Simulation summary

r2SCAN+rVV10 predicts that vacancy-compensated Ni-doped Pca2₁ ZrO2, Ni on 6.25% of cation sites and vacancies on 3.12% of O sites (fully relaxed, single Zr30Ni2O62 SQS) has a cell volume per cation of 33.80 Å3, a ⟨δ_polar⟩ of the anions from fluorite sites of 0.231 Å and a net spin magnetization per simulation cell (FM initial moments) of 4 μB.

r2SCAN+rVV10 predicts that polar orthorhombic (Pca21) Hf0.5Zr0.5O2 with Sr on 3.12% of the cation sites and compensating vacancies on 1.56% of the O sites ((111) film at -3% biaxial strain, one quasi-random Zr16Hf15SrO63 cell) has a cell volume per cation of 32.59 Å3, a ⟨δ_polar⟩ of the anions from fluorite sites of 0.300 Å and a half the trace of the in-plane stress tensor (tensile positive) of -12.8 GPa.